Simulation summary

When rock-salt YAs is calculated with r²SCAN, the mean Bader basin volume (Y) is 15.6 Å³ and the mean Bader basin volume (As) is 33.8 Å³.
We ran r²SCAN on Zr₃Pd₂PtGa₃ intermetallic [P6̄, #174] and found that its electrons per atom (filled shells, Ga 4s) is 1.2, its band centre from the Fermi level (filled shells, Ga 4s) is -6.87 eV, its electrons per atom (filled shells, Ga 4p) is 2.4 and its band centre from the Fermi level (filled shells, Ga 4p) is -2.90 eV.
We ran r²SCAN on zinc niobium fluoride (ZnNbF₆) [P1̄, #2] and found that its mean Bader charge (Zn) is 1.57 e, its mean Bader charge (Nb) is 2.75 e and its mean Bader charge (F) is -0.72 e.
We ran r²SCAN on HfIr₃Ga₂ intermetallic [P4/mmm, #123] and found that its permittivity at 633 nm (ε1) is 10 and its permittivity at 633 nm (ε2) is 18.
When ZrVPd₆ intermetallic [P4/mmm, #123] is calculated with r²SCAN, the unscreened plasma energy of free electrons is 3.41 eV, the least unscreened plasma energy over polarisations is 3.12 eV, the lowest plasmon is 8.91 eV, the sunlight absorbed by an opaque piece is 42 %, the daylight through a 10 nm film is 9 % and the width of hyperbolic range is 0.00 eV.
We ran r²SCAN on Pb₃Ga₃SbSi₂O₁₄ [P321, #150] and found that its electrons per atom (filled shells, Si 3p) is 0.9, its band centre from the valence band top (filled shells, Si 3p) is -4.34 eV, its electrons per atom (filled shells, O 2p) is 5.0 and its band centre from the valence band top (filled shells, O 2p) is -2.77 eV.
We ran r²SCAN on Sr₂In₁₇ intermetallic [R3̄m, #166] and found that its nearest neighbours (In–In) is 2.85 Å and its nearest neighbours (Sr–In) is 3.54 Å.
When cesium potassium bismuth chloride (CsK₂BiCl₆) [C2/c, #15] is calculated with r2SCAN shifted to the HSE06 gap with spin–orbit coupling, the refractive index at 589 nm (at 12° from c) is 1.88, the refractive index at 589 nm (along b) is 1.88 and the refractive index at 589 nm (at 21° from a) is 1.90.
We ran r2SCAN shifted to the HSE06 gap on Li₈Sb₂Se [Immm, #71] and found that its refractive index at 589 nm (along a) is 2.93, its refractive index at 589 nm (along b) is 3.24 and its refractive index at 589 nm (along c) is 3.08.
When Mn2CrS6 [C2/m] is calculated with r2SCAN+rVV10, the mean Bader basin volume (Mn) is 8.9 Å³, the mean Bader basin volume (Cr) is 9.1 Å³ and the mean Bader basin volume (S) is 22.9 Å³.
We ran r²SCAN on Co2Ir [Cm] and found that its nearest neighbours (Co–Co) is 2.50 Å and its nearest neighbours (Co–Ir) is 2.52 Å.
We ran r2SCAN+U shifted to the HSE06 gap on cesium molybdenum fluoride (CsMoF₆) [Immm, #71] and found that its calculated onset above band gap is 3.54 eV, its onset of direct absorption at 10 per μm is 5.82 eV, its direct absorption at 589 nm is 0.00 per μm and its efficiency of an ideal solar cell 0.5 μm thick by direct absorption is 0.3 %.
When Cu₂Cd(SeO₃)₂Cl₂ [C2/c, #15] is calculated with r2SCAN+U, the electrons per atom (filled shells, Cu 3d) is 9.2, the band centre from the valence band top (filled shells, Cu 3d) is -3.32 eV, the electrons per atom (filled shells, Cd 4d) is 10, the band centre from the valence band top (filled shells, Cd 4d) is -6.83 eV, the electrons per atom (filled shells, Se 4p) is 2.1 and the band centre from the valence band top (filled shells, Se 4p) is -4.90 eV.
We ran r2SCAN+rVV10 on C8H14Cl2N2O2Pd [P-1] and found that its mean electron effective mass is 18.00 m_e.
We ran r²SCAN on titanium molybdenum aluminum carbide (Ti₄Mo₂Al₃C₃) [C2/c, #15] and found that its resistivity times mean free path along worst axis is 52.5 ×10⁻¹⁶ Ω m².
When NaCaCeCl6 [P-31c] is calculated with r2SCAN+U, the nearest neighbours (Ca–Cl) is 2.74 Å, the nearest neighbours (Ce–Cl) is 2.77 Å and the nearest neighbours (Na–Cl) is 2.89 Å.
When La3Pd7Ag2 [R-3m] is calculated with r²SCAN, the colour CIELAB (L*) is 79, the colour CIELAB (a*) is 1, the colour CIELAB (b*) is 1 and the colour CIELAB (C*) is 2.
We ran r2SCAN shifted to the HSE06 gap on lutetium magnesium chromium sulfide (LuMg₂Cr₃S₈) [R3̄m, #166] and found that its onset of direct absorption at 1 per μm is 2.81 eV, its calculated onset above band gap is 0.25 eV, its onset of direct absorption at 10 per μm is 3.15 eV, its direct absorption at 589 nm is 0.00 per μm and its efficiency of an ideal solar cell 0.5 μm thick by direct absorption is 6.2 %.
We ran r²SCAN on titanium nickel gallium antimonide (Ti₂Ni₂GaSb) [I4̄2d, #122] and found that its quadrupole coupling size (Ni) is 11.2 MHz, its highest NQR line (Ni) is 6.39 MHz, its field gradient Vzz (Ga) is -1.43 ×10²¹ V/m², its field gradient's asymmetry (Ga) is 0.00, its quadrupole coupling size (Ga) is 5.89 MHz and its highest NQR line (Ga) is 2.95 MHz.
We ran r²SCAN on LaPd₂Au₃ intermetallic [P6/mmm, #191] and found that its volume is 20 Å³/atom.
When VFe2Rh5 [Pbam] is calculated with r²SCAN, the states at the Fermi level per eV per atom of its element (V 3d) is 0.65, the states at the Fermi level per eV per atom of its element (Fe 3d) is 0.27 and the states at the Fermi level per eV per atom of its element (Rh 4d) is 0.39.
When RbNa2Au3P2 [R-3m] is calculated with r²SCAN, the electron density of states mass is 0.84 m_e, the effective density of conduction states at 300 K is 1.9e+19 per cm³, the distance to the next conduction band is 1.34 eV, the hole mass is 0.34 m_e, the hole density of states mass is 0.74 m_e and the effective density of valence states at 300 K is 1.6e+19 per cm³.
When Sn3SeS2 [C2/c] is calculated with r2SCAN+rVV10, the states at the Fermi level is 0.002 per eV per atom.
We ran r2SCAN+rVV10 on BaCaAsH [P63mc] and found that its calculated least direct gap is 1.99 eV.